Calculated properties

[PET-MAD-S 1.6 (machine-learned potential)] Sc6Te2Se [C2/m]: V/N = 22.8 A^3/atom
[PBEsol] YRh2As2 [P4/nmm]: V/N = 17.3 A^3/atom
[r2SCAN] MgZnHg4Se6 (magnesium zinc mercury selenide) [Cm]: V/N = 27.8 A^3/atom
[HSE06] MnPt4Zn3 [Pmmm]: V/N = 14.5 A^3/atom